Computed values

cubic cobalt aluminide [Pm3̄m], under uniaxial compression along [111], all other stress components relaxed | r2SCAN meta-GGA | length of the most stretched Co–Al bond at 10% compressive strain: 2.456 angstrom | length of the most stretched Co–Al bond at 12% compressive strain: 2.459 angstrom | length of the most stretched Co–Al bond at 14% compressive strain: 2.463 angstrom | length of the most stretched Co–Al bond at 16% compressive strain: 2.468 angstrom